{"formula": "Ti4CoSb2", "sg": "I4/mcm", "xc": "r2SCAN meta-GGA", "mean atomic volume [Å^3/atom]": 18.4}
{"formula": "KCuZrSe3", "sg": "Cmcm", "xc": "HSE06 hybrid DFT", "magnetic moment [Bohr magnetons per atom]": 0.00}
{"formula": "Fe5CoGa2", "sg": "Pbam", "xc": "DFT (PBEsol)", "bulk modulus B [GPa]": 200}
{"formula": "ScMn2B2", "sg": "I4/mmm", "case": "transition: Néel", "xc": "r2SCAN meta-GGA", "magnetic energy difference E_disordered − E_ordered [meV per spin]": 204, "proportion of spin magnitude preserved under magnetic disorder [%]": 89, "pressure of the spin-disordered paramagnetic state relative to the magnetically ordered state [GPa]": -1.4}
{"formula": "FeCoB2", "sg": "Pmn21", "case": "double counting: fixed, bands: pbesol, kelvin: 600", "xc": "PBEsol+DMFT at 600 K with a fixed double counting, paramagnetic", "DMFT bandgap Eg in the PM phase [eV]": 0.0, "DMFT mass enhancement": 2.17, "Sommerfeld constant per formula unit calculated within DMFT [mJ/(mol K²)]": 23.2, "largest screened local moment along one axis from paramagnetic DMFT [Bohr magnetons]": 0.86, "largest instantaneous local magnetic moment along one axis from DMFT [Bohr magnetons]": 1.88}
{"formula": "Hf5Si3", "sg": "P63/mcm", "case": "(11-22) surface", "xc": "r2SCAN meta-GGA", "workfunction [eV]": 3.83}
{"formula": "Mg2SnN", "sg": "P63/mmc", "xc": "r2SCAN meta-GGA", "modulus of rigidity [GPa]": 27, "modulus of elasticity [GPa]": 73}
{"formula": "CaV2O4", "sg": "I4_1/a", "xc": "r2SCAN meta-GGA", "crystal density [g/cm3]": 4.28, "energy of cohesion [eV atom⁻¹]": 6.06}